Simulation summary

hybrid DFT (HSE06) predicts that orthorhombic Ag2GeSTe2 [Cmc21] (+1.6% uniaxial strain along [100], other dimensions held) has a strong optical absorption onset E_onset at 10 μm⁻¹ of 1.377 eV, a R at 589 nm of 30.15 %, an index of refraction at 589 nm of 3.020, an imaginary refractive index (589 nm) of 1.065, an index of refraction at 193 nm of 1.856 and an imaginary refractive index (193 nm) of 1.812. PBE0 predicts that monoclinic silver tantalate (AgTaO3) [C2/m] has a strong optical absorption onset E_onset at 10 μm⁻¹ of 5.272 eV, a R at 589 nm of 12.52 %, an index of refraction at 589 nm of 2.095, an imaginary refractive index (589 nm) of 0.000, an index of refraction at 193 nm of 2.493 and an imaginary refractive index (193 nm) of 0.698. r2SCAN+D3(BJ) predicts that orthorhombic Ag2HgSnS2Se2 [Fmm2] has a strong optical absorption onset E_onset at 10 μm⁻¹ of 1.557 eV, a R at 589 nm of 25.17 %, an index of refraction at 589 nm of 2.776, an index of refraction at 193 nm of 2.101 and an imaginary refractive index (193 nm) of 1.674. DFT (r2SCAN) predicts that tetragonal sodium fluoride (NaF5) [I41/amd] (at 5 GPa) has a strong optical absorption onset E_onset at 10 μm⁻¹ of 1.260 eV, a R at 589 nm of 69.60 %, an index of refraction at 589 nm of 1.069, an imaginary refractive index (589 nm) of 3.128, an index of refraction at 193 nm of 0.700 and an imaginary refractive index (193 nm) of 0.097. hybrid DFT (HSE06) gives orthorhombic B6NP5 [Pmm2] (+3% biaxial strain in the (001) plane) a strong optical absorption onset E_onset at 10 μm⁻¹ of 4.379 eV, a R at 589 nm of 23.54 %, an index of refraction at 589 nm of 2.885, an imaginary refractive index (589 nm) of 0.015, an index of refraction at 193 nm of 4.243 and an imaginary refractive index (193 nm) of 1.590. DFT (r2SCAN) gives tetragonal ordered Mg0.25Cd0.5Hg0.25S [I-42m] (+0.8% uniaxial strain along [100]) a strong optical absorption onset E_onset at 10 μm⁻¹ of 2.975 eV, a R at 589 nm of 19.84 %, an index of refraction at 589 nm of 2.581, an imaginary refractive index (589 nm) of 0.238, an index of refraction at 193 nm of 2.413 and an imaginary refractive index (193 nm) of 1.385. HSE12 predicts that In4GaB2P7 [Imm2] (+2% biaxial strain in the (010) plane) has a strong optical absorption onset E_onset at 10 μm⁻¹ of 2.872 eV, a R at 589 nm of 29.97 %, an index of refraction at 589 nm of 3.417, an imaginary refractive index (589 nm) of 0.087, an index of refraction at 193 nm of 2.080 and an imaginary refractive index (193 nm) of 2.945. hybrid DFT (HSE06) gives monoclinic magnesium tantalum oxide (Mg2Ta2O7) [C2/m] a strong optical absorption onset E_onset at 10 μm⁻¹ of 6.088 eV, a R at 589 nm of 8.929 %, an index of refraction at 589 nm of 1.852, an imaginary refractive index (589 nm) of 0.000, an index of refraction at 193 nm of 2.534 and an imaginary refractive index (193 nm) of 0.460. DSH gives orthorhombic selenious anhydride (SeO2) [Pmc21] (-2% biaxial strain in the (010) plane) a strong optical absorption onset E_onset at 10 μm⁻¹ of 6.891 eV, a R at 589 nm of 10.13 %, an index of refraction at 589 nm of 1.934, an imaginary refractive index (589 nm) of 0.000, an index of refraction at 193 nm of 2.509 and an imaginary refractive index (193 nm) of 0.000. When unstrained SeO2 (P42/mbc) is measured, the refractive index is 1.76 (at 589 nm). DFT (r2SCAN) gives La2ScAlO6 [R-3] a strong optical absorption onset E_onset at 10 μm⁻¹ of 5.186 eV, a R at 589 nm of 13.75 %, an index of refraction at 589 nm of 2.178, an imaginary refractive index (589 nm) of 0.000, an index of refraction at 193 nm of 2.467 and an imaginary refractive index (193 nm) of 0.972. DFT-PBEsol gives monoclinic indium aluminum arsenide (InAl2As3) [Cc] a strong optical absorption onset E_onset at 10 μm⁻¹ of 2.214 eV, a R at 589 nm of 37.99 %, an index of refraction at 589 nm of 4.188, an imaginary refractive index (589 nm) of 0.316, an index of refraction at 193 nm of 1.033 and an imaginary refractive index (193 nm) of 2.510. rev-vdW-DF2 predicts that monoclinic auric chloride (AuCl3) [P21/c] (+1.5% shear strain between [001] and [010]) has a strong optical absorption onset E_onset at 10 μm⁻¹ of 1.537 eV, a R at 589 nm of 28.37 %, an index of refraction at 589 nm of 2.243, an imaginary refractive index (589 nm) of 1.417, an index of refraction at 193 nm of 2.006 and an imaginary refractive index (193 nm) of 0.272.